crystal, space group, functional, average volume per atom [A^3/atom]
K3NaPt2O6, "C2/m, no. 12", r2SCAN meta-GGA, 13.2